{"formula": "HMgPd₂", "sg": "P6₂22", "xc": "r²SCAN", "average binding energy of the H atoms [eV atom⁻¹]": 0.18, "ΔV/V0 on H insertion (V0 = volume of the H-free host) [%]": 8.4, "energy above competing phases after complete H removal [meV/atom]": 57, "energy above hull after full H removal [meV/atom]": 57, "mean hydrogen binding energy [eV]": 0.18}
{"formula": "H₂MgRh₇", "sg": "P4/mmm", "case": "element: H", "xc": "PBE", "average binding energy of the H atoms [eV atom⁻¹]": 0.09, "ΔV/V0 on H insertion (V0 = volume of the H-free host) [%]": 4.9, "energy above competing phases after complete H removal [meV/atom]": 24, "magnitude of the volume expansion relative to the H-free host [%]": 4.9, "mean hydrogen binding energy [eV]": 0.09}